Calculated properties

a free-standing (110) film of 2 cation layers cut from tetragonal (P42/nmc) Hf0.5Zr0.5O2, indexed on a 3.6 × 3.6 × 5.2 Å cell, Hf and Zr in alternate planes, bare, held to its symmetry | r2SCAN+rVV10 (remark: not checked against measurements) | energy of the crystal that it was cut from relative to the bulk monoclinic (P21/c) phase 94.9 meV per cation